formula, space group, system, functional, remark, result, expt.
Ag2BrI, P4/mmm, -, DFT-PBEsol, -, Voigt–Reuss–Hill shear modulus 12.57 GPa; Hill Young's modulus E_H 34.79 GPa; second-order elastic constant C11 64.66 GPa; second-order elastic constant C12 46.03 GPa; second-order elastic constant C13 35.64 GPa, -
trigonal CoNaRb2H6, P-3m1, -, DFT-PBEsol, -, theoretical density 2.631 g cm⁻³; mean NN distance 1.872 Å; cell length a 5.883 Å; lattice constant c 5.452 Å; mean distance between the cobalt site and the 6 closest atoms 1.555 Å, -
β-KrF2, -, -, DD-RSH-CAM, -, calculated band gap E_g 8.5 eV, -
orthorhombic SnPbBaO4, Cmc2_1, -, SevenNet-0 (machine-learned potential), -, ΔH_f -1.8 eV atom⁻¹, -
CuAu-type GaInP2, -, under biaxial strain of -1.2% in the (001) plane, DFT-PBEsol, -, calculated min. direct gap 0.950 eV, "unstrained Ga0.5In0.5P (alloy, F-43m): band gap = 1.9 eV (298 K, direct, random alloy (disordered Ga/In))"
monoclinic Pb3Te2Br2, C2/m, under biaxial strain of -0.75% in the (001) plane, DFT-PBEsol, -, calculated band gap E_g 1.0 eV, -
triclinic As3SeS2Cl3, P1, "33% unlike-species pairs, P1 ordering", rVV10, doubtful: the gap is so narrow that the bands may be crossed or inverted, calculated band gap E_g 0.1 eV, -
tetragonal AlAg2H5, P4/mmm, -, DFT-PBEsol, -, ΔH_f 0.5 eV atom⁻¹, -
Ti2NbCo3, Amm2, at 10 GPa, DFT-r2SCAN, -, average DOS within approximately ±0.2 eV of the Fermi level 0.933 states/eV per atom; spin polarisation in the vicinity of the Fermi level -34.40 %; largest local magnetic moment (spin contribution) 1.464 μ_B, -
GeBi2Se4, -, atomically thin sheet, GW (G0W0@r²SCAN), -, calculated band gap E_g 0.6 eV, -
BiVF6, R-3, -, DFT-HSE06, doubtful: two programs disagree under PBEsol, cell length a 5.736 Å; lattice constant c 14.54 Å, -
orthorhombic Al2Te3, Imm2, -, WC, -, calculated band gap E_g 1.0 eV, "Al2Te3 (hexagonal, P63mc): band gap = 2.3 eV"
Ge3Cl4Br2, P-3m1, on the lattice of Sn3Cl4Br2, DFT (LDA), -, conduction-band effective mass 0.63 m0, -
PdTa2O6, Cmmm, -, SevenNet-0 (machine-learned potential), -, lowest zone-center optical phonon frequency (negative if imaginary) -105.9 1/cm, -
monoclinic Al4GaBP6, Cm, -, GFN1-xTB (tight binding), -, cell volume per atom 20 Å^3/atom, -
monoclinic Mo4SeTe7, Pm, -, r²SCAN+rVV10, -, hole effective mass m_h* harmonically averaged over directions 1.590 m0, -